Computed values

crystal & symmetry & case & theory & remark & result \\
\hline
Sr2Pd4ZnSi3 (strontium palladium zinc silicide) & P-4m2 & gallium substituting for silicon (5-fold site), 16.7% Ga doping & GGA-PBEsol & - & DOS near EF (about ±0.4 eV) 0.511 states/eV per atom \\
intermetallic CrNiRh2 & P4/mmm & - & OFR2 & doubtful & DOS near EF (about ±0.4 eV) 1.193 states/eV per atom; spin polarisation near the Fermi level 39.69 %; maximum spin magnetic moment on a single atom 2.138 Bohr magnetons \\
NbW2SnS8 (niobium tungsten tin sulfide) & P3m1 & neutral vacancy on the sulfur sublattice (site 4 of 8), supercell size: 36 atoms, reference: pure elements & MACE-MPA-0 (machine-learned potential) & doubtful: it includes the strain energy of another functional's geometry & E_f 2.24 eV \\
CaTiIr2Ge & I-4m2 & - & r²SCAN & - & unit cell dimension a 4.051 angstrom; unit cell dimension c 11.26 angstrom; mass density 9.796 g/cc; ⟨dNN⟩ 2.655 angstrom; minimum distance between any two atoms 2.534 angstrom \\
AgGaSnS4 & I-4 & - & HSE & - & theoretical maximum bandgap in the neighbourhood of the Fermi energy 2.640 eV; theoretical E_gap (HOMO-LUMO) 2.640 eV \\
TiRhCu4 & F-43m & - & r²SCAN & - & volume 12.5 Å3/atom \\
intermetallic Fe5Ir & P4/mmm & - & optB88-vdW & - & net magnetic moment μ 2.24 μ_B/atom \\
HgZn5Se2Te4 & P3 & - & GGA-PBEsol & - & GH 22.35 GPa; Young's modulus (Voigt–Reuss–Hill average) 58.63 GPa; second-order elastic constant C11 83.14 GPa; second-order elastic constant C12 39.24 GPa \\
UAuSn & P63/mmc & (11-20) surface, 7.5 Å film & DFT-LDA & doubtful: it includes the strain energy of another functional's geometry & surface energy 1.19 J/m² \\
Ga4N2PAs & Cm & neutral interstitial arsenic, supercell size: 32 atoms, reference: pure elements & DFT-LDA & doubtful: it includes the strain energy of another functional's geometry & E_f 2.17 eV \\
Ti4Nb4Rh & I4/mmm & V substituting for Nb, 1 in 12 & SOGGA & - & DOS near EF (about ±0.4 eV) 1.370 states/eV per atom \\
NbTi3O8 (niobium titanium oxide) & Pmm2 & fluorine substituting for oxygen (site 2 of 6), 1 of 16 replaced & HSE12s & - & DOS near EF (about ±0.4 eV) 0.320 states/eV per atom \\